When lithium selenide (LiSe8) in C2 is calculated with GGA-PBEsol, the volume per atom is 25.8 Å3/atom.

We ran r²SCAN on Ti2Mo2S5Se3 in P3m1 and found that its average DOS within approximately ±0.4 eV of the Fermi level is 0.245 states/eV per atom.

When LaAuSn intermetallic in F-43m is calculated with GGA-PBEsol, the VRH shear modulus G is 32.13 GPa, the E_Hill is 84.91 GPa, the second-order elastic constant C11 is 133.1 GPa, the second-order elastic constant C12 is 52.17 GPa and the second-order elastic constant C44 is 27.53 GPa.

When NbMo5Ir2 intermetallic in P-4m2 is calculated with vdW-DF (remark: doubtful: it includes the strain energy of another functional's geometry), the enthalpy of formation is -0.13 eV per atom.

When Zr4Cu3In in P4/mmm is calculated with SevenNet-0 (machine-learned potential), the VRH shear modulus G is 27.01 GPa, the E_Hill is 75.19 GPa, the second-order elastic constant C11 is 139.4 GPa, the second-order elastic constant C12 is 94.89 GPa, the second-order elastic constant C13 is 108.9 GPa and the second-order elastic constant C33 is 143.0 GPa.

We ran HSE on lithium scandium niobium oxide (LiSc2NbO6) in R3 (+1.5% biaxial strain in the (0001) plane) (remark: without LO-TO splitting) and found that its highest phonon wavenumber at q = 0 (without LO–TO splitting) is 740 cm-1.

When rubidium thallium iodide (Rb2TlI3) in Immm (+0.75% biaxial strain in the (001) plane) is calculated with HSE, the calculated minimum direct band gap is 4.218 eV, the elastic strain energy is 0.327 meV per atom and the average in-plane stress (σxx + σyy)/2 (tensile > 0) is 0.139 GPa.

We ran r²SCAN on Mg4Te5O3 in R3 and found that its enthalpy of formation is -1.06 eV per atom.